We ran r2SCAN+rVV10 on a TiN(001)/P4mm-KNbO3(001)/TiN(001) capacitor under short-circuit boundary conditions (17 cation planes thick, ending in NbO2, rock-salt TiN strained to fit the film, abrupt single-domain model, at the interface that the polarization points toward) (remark: not checked against measurements; the electrode is strained by up to 6.0%) and found that its N_contacts/A for Nb(film)–Ti(electrode) is 25.4 per nm², its d_min(Nb_film–Ti_electrode) is 2.88 angstrom and its average length of interfacial contacts between Nb atoms of the film and Ti atoms of the electrode is 2.88 angstrom.